self-trapped holes (a peroxide at charge +2) in amorphous InGaZnO4 of low density (4.75 g/cm³), mean over sites at the top of the valence band / r²SCAN (remark: a learned potential made the glass; not checked against measurements, and a related check on crystals missed) / transition level ε(0/2+) measured down from the CBM: 1.74 eV / transition level ε(0/2+) measured from the VBM: -0.25 eV
O₂ as a molecular interstitial in an amorphous oxide with cation composition Ga:Zn = 1:2, void-adjacent site where it sits as triplet O₂ in charge state 0, neither O bonded to a metal / DD-PBE0 (remark: a learned potential made the glass; not checked against measurements, and a related check on crystals missed; one site in one model) / transition level ε(2-/0) measured down from the CBM: 1.12 eV
F_O defect in a-In-Zn-O (In/Zn = 1/5), at an O site with original Zn–O bonds of 2.00 and 2.11 Å and In–O bonds of 2.15 and 2.21 Å / HSE06 (remark: a learned potential made the glass; not checked against measurements; one site in one model; in a larger cell the conduction band may take its electrons) / transition level ε(-/+) measured down from the CBM: -0.80 eV
vacant O site in amorphous In–Ga–Zn oxide (In:Ga:Zn = 1:1:2), model 8 (162 atoms/cell) / r²SCAN (remark: a learned potential made the glass; not checked against measurements; the RPA puts such levels lower in energy) / E_C − ε(+2/0) with each charge state at its lowest-energy site: -0.25 eV